DFT results

Ga-substituted 3C-SiC (F-43m) at a doping level of 3.0×10²¹ atoms/cm³ (6.25% of C lattice positions), periodically doped with neutral impurities, r2SCAN cell parameters from before doping, excluding SOC by TASK on r2SCAN geometries (remark: not checked against measurements; its carriers are neither clearly free nor bound) => total magnetic moment per dopant 0.14 μB, μ(Ga) 0.03 μB, spin moment on the atoms adjacent to Ga 0.02 μB
a-Si₃N₄ with 4.3 NH₂/nm² and 4.3 NH/nm², (tert-butyl)(dimethylamino)dimethylsilane adsorbed, 1.16 nm² surface unit cell by ωB97M-V//r2SCAN+rVV10 (remark: not checked against measurements; one patch of a glass that a learned potential made; the slab has a lower form) => molecular E_ads, negative for exothermic adsorption -0.80 eV
homogeneous gas reaction in which TaF₅ and Al(C₂H₅)₃ swap ligands to yield Ta(C₂H₅)F₄ and Al(C₂H₅)₂F by ωB97X-D3(BJ) => reaction entropy ΔS_r (298 K, 1 bar) 20.9 J/(mol K), vibrational zero-point term in Δ_rH 1.7 kJ/mol
ZrCl4 adsorbed on GaN(0001), with OH on three in four of the top Ga atoms and H2O on the rest, coverage 0.95 per nm², intact by r2SCAN+rVV10 (remark: partly dissociated, with a bond stretched by over 18%; the slab has an unscreened polarization field; the surface is metastable, as it has a lower form; at best metastable, as a reacted form is lower in r2SCAN+rVV10) => shortest Zr(adsorbate)-O(surface) bond length 2.22 Å, d_min(H···Cl) for O-H···Cl hydrogen bonds donated by the surface 1.89 Å, largest change in Zr-Cl bond length on adsorption 0.446 Å
bare (0001) face of ruthenium, reaction Ru(cymene)(chd) → Ru(cymene)* + chd* (Ru(cymene)(chd) = (1,3-cyclohexadiene)(p-cymene)ruthenium) at a full inhibitor layer of acetic acid (bound by AcOH → C2H3O2* + ½ H2; 7.6 per nm²), 10 Pa gas pressure, 1.57 nm² cell by transition-state theory on r2SCAN+rVV10 (remark: not checked against measurements; a surface atom is drawn up, over an unknown barrier; from a constrained structure, not a true saddle; the inhibitors move aside, over an unknown barrier; with estimated vibrations) => log10 of the frequency factor for reaction of the adsorbed molecule in s⁻¹ at 250 °C 12.3, base-10 logarithm of the unimolecular rate constant from the adsorbed state in s⁻¹ at 250 °C -54.4
GaP in F4̄3m, cubic, Mn_Ga at the (111) intrinsic stacking fault, q = -1 by PBEsol on rescaled r2SCAN geometries (VASP) (remark: not checked against measurements; uncertain by about 0.005 eV from the potential step across the fault) => dopant segregation energy at the site closest to the fault plane, taken from the side of the polar fault with the lower dopant energy, negative values meaning segregation is favored -0.012 eV
gaseous TiFCl2⁺, singlet, cation of: dichlorofluorotitanium by ωB97X-D3(BJ) => r(Ti-F) 1.696 Å, center-to-ligand Ti-Cl separation 2.094 Å, Cl–Ti–Cl angle 113 degrees, ∠Cl–Ti–F 113 degrees
water molecule taken up intact or as two OH groups by an amorphous oxide of indium, gallium and zinc in the atomic ratio 5:1:6, charge 0, as two hydroxyls, with O bonded to Zn at 2.09 Å, In at 2.27 Å, In at 2.30 Å, and O bonded to Zn at 1.96 Å, Zn at 2.05 Å, Zn at 2.23 Å by DFT (r2SCAN) (remark: a learned potential made the glass) => highest harmonic wavenumber of the defect with the host atoms frozen 3196 cm⁻¹, average Bader charge of those O atoms -1.31 e
amorphous phase of InGaZnO₄ (270 K/ps quench), O atom (bonded to 1 In, 1 Ga and 2 Zn; 2.36 Å from the defect) at interstitial H (charge +1; as a hydroxyl; nearest metals Ga at 2.4 Å, Zn at 2.5 Å, Zn at 2.6 Å, In at 2.9 Å and Zn at 2.9 Å) by HSE06 on r2SCAN geometries (remark: such values missed their lab check; a learned potential made the glass; includes a lasting rearrangement of the glass) => NQCC C_Q for ¹⁷O 3.60 MHz
ZnCl₂/Ir(111) adsorption system by optB88-vdW//rev-vdW-DF2 (remark: the same calculation in rev-vdW-DF2 missed its lab check) => adsorption energy ΔE_ads (exothermic negative) -1.76 eV, formation energy with Zn(s), HCl(g) and H₂(g) as reference states -2.63 eV
amorphous InGaZnO_x (In/Ga/Zn molar ratio 3/1/2), O atom (bonded to 1 Ga and 3 Zn; 3.65 Å from the defect) at an O vacancy holding one H (charge -1; as H on metal; the missing O was bonded to 2 In and 1 Ga; nearest metals Ga at 1.8 Å, In at 2.2 Å, In at 2.4 Å, Ga at 3.4 Å and Zn at 3.5 Å) by DFT (r2SCAN) (remark: not checked against measurements; a learned potential made the glass; it may ionize in a larger cell; metals trap two of the electrons, and in HSE06 such forms are almost never as stable as charge +1; without the cell's charged background, about 0.2 eV higher per unit of positive charge; with the core hole its sign may differ) => ΔE_B(O 1s, initial state) with respect to the pristine-film O average 0.40 eV, initial-state O 1s core-level shift (CLS) from the same atom's binding energy in the pristine structure -0.14 eV
gaseous WF2Cl, name: chlorodifluorotungsten by binary-encounter-Bethe (BEB) theory on Hartree-Fock orbitals with an ωB97M-V threshold (remark: not checked against measurements; Hartree-Fock's electronic state may differ from DFT's) => maximum of the total ionization cross section σ_ion(E) for electron collisions 9.01 Å², electron energy at the peak of the ionisation cross section 88 eV
gas-phase reaction AlH3(PMe3) → AlH3 + PMe3 by ωB97M(2)//PBE0-D3(BJ) (remark: this method missed its lab check) => ΔH_diss(298 K) of the bond 105.2 kJ/mol
[PtCl₂(OH)₂(H₂O)₂](aq), octahedral, S = 0 by ωB97M-V/SMD//B3LYP-D4 with no outer waters => WBI of the Pt-Cl bond 0.47, WBO(Pt–OH) 0.62, Wiberg bond index for Pt–O(aqua) 0.27
ordered Hf₀.₅Zr₀.₅O₂ in Pc, monoclinic, copper-on-hafnium substitution (Cu_Hf), polar orthorhombic phase, Hf and Zr in alternate (001) planes, charge -1, spin 1, about C1 symmetry, nucleus: Zr with 7 O at 2.04 to 2.28 Å, 3.5 Å from the atom with the most spin by PBEsol on HSE06 geometries => Voronoi spin population of the atom 0.006 electrons
threefold-coordinated Si atom bonded to two Ge and one O close to the interface between a HfO₂/SiO₂ bilayer and Si₀.₇₅Ge₀.₂₅(001) epitaxially strained to Si, 0.4 Å into the Si0.75Ge0.25 from interface 4, the lower (001) face of Si0.75Ge0.25 against SiO2, total charge 0, reaction: Si-H + HF → Si-F + H2 by r2SCAN+rVV10 (remark: one path at one site in one model; not checked against measurements) => forward activation energy 1.95 eV
bare Ru(0001) versus amorphous Si3N4 with 4.3 NH2 and 4.3 NH per nm², initial uptake of bis(ethylcyclopentadienyl)ruthenium after the inhibitor benzaldehyde (100 Pa; a layer with a one-molecule gap in each cell wherever it stays), precursor at 10 Pa by transition-state theory on optB88-vdW//r2SCAN+rVV10 (no better than guessing on published processes) (remark: r2SCAN+rVV10 missed its lab check on sticking probabilities; first steps on ideal surfaces, not a film's selectivity; one patch of a glass that a learned potential made; the slab has a lower form; this approach missed its lab check on selectivity; uptake on Ru(0001) may be too high; uptake on Si3N4 is rough) => orders of magnitude by which uptake on Ru(0001) is faster than on Si₃N₄ at 150 °C 20.4, orders of magnitude by which uptake on Ru(0001) is faster than on Si₃N₄ at 250 °C 17.4, orders of magnitude by which uptake on Ru(0001) is faster than on Si₃N₄ at 350 °C 14.9
hydroxylated α-phase Al₂O₃(0001) with 15.3 bridging OH per nm², after replacing 5.1 OH per nm² with F, surface unit cell of 1.37 nm² by r2SCAN+rVV10 => Q_Bader (mean, before modification) of surface Al that ends up bonded to 1 added F 2.60 e, post-modification mean Bader charge of surface Al bound to 1 added F 2.61 e, initial mean bond distance to back-bonded O neighbors, intact bonds, for surface Al that takes up 1 added F 1.896 Å, mean interatomic distance along intact Al–O back bonds in the modified surface, for surface Al binding 1 added F 1.887 Å
the gas-phase reaction HfCl4 → HfCl3 + Cl by optB88-vdW//PBE0-D3(BJ) (remark: not checked against measurements) => enthalpy change for the reaction at 298 K 499.8 kJ/mol
gas-phase dissociation Sb(vinyl)Cl2 → Sb(vinyl)Cl + Cl by B2GP-PLYP-D3(BJ)//ωB97X-D3(BJ) (remark: not checked against measurements) => BDE at 0 K 3.33 eV
GaAs in F4̄3m, cubic, (001)[110] shear loading, all other σ_ij = 0 by DFT (r2SCAN) => Cauchy shear stress τ under 1.4% shear deformation 0.83 GPa, Cauchy shear stress τ under 3.5% shear deformation 2.10 GPa, Cauchy shear stress τ under 7% shear deformation 4.12 GPa, Cauchy shear stress τ under 10.5% shear deformation 6.02 GPa, Cauchy shear stress τ under 14% shear deformation 7.76 GPa, Cauchy shear stress τ under 17.5% shear deformation 9.17 GPa
m-HfO₂(1̄11) fluorinated to 18.3 F per nm², reaction Hf* + F* + HCl(g) → HfCl* + HF(g) at a top Hf atom (originally bonded to already come out onto the surface, 6.3 Å from its site, and has 6 F), restructured surface, 1.31 nm² supercell by rev-vdW-DF2//r2SCAN+rVV10 (remark: not checked against measurements; the surface has many rebuilt forms, and lower ones may exist; the surface is metastable, as it has a lower form) => reaction energy ΔE for taking up the ligand 0.25 eV
charge-compensated Sr-doped tetragonal HfO₂ (P42/nmc) with Sr on 3.12% of cation sites and vacancies on 1.56% of O sites, film constrained in plane to the (111) net of the polar phase, biaxially strained by +3%, own lowest-energy orientation, alloy modeled by one Hf₃₁SrO₆₃ SQS by DFT (r2SCAN) (remark: the same calculation in r2SCAN+rVV10 missed its lab check; the tetragonal cell is distorted, and is tetragonal only on average) => film energy relative to the polar orthorhombic phase (Pca2_1) film 15.9 meV per formula unit
amorphous InGaZnO_x (In/Ga/Zn molar ratio 5/1/3), O atom (neighbours Ga at 1.86 Å (which has 4 O), Zn at 1.98 Å (4 O), In at 2.19 Å (6 O), In at 2.21 Å (5 O); 3.99 Å from the defect) at an O vacancy (charge 0; the missing O was bonded to 3 In and 1 Zn; nearest metals In at 1.7 Å, In at 1.9 Å, Zn at 2.2 Å, In at 2.7 Å and In at 3.5 Å) by LAK with a full core hole on r2SCAN geometries (remark: such values missed their lab check; a learned potential made the glass) => O K-edge XANES onset shift (same atom, with defect minus without) 0.14 eV, O K-edge absorption centroid shift relative to the same atom without the defect -0.24 eV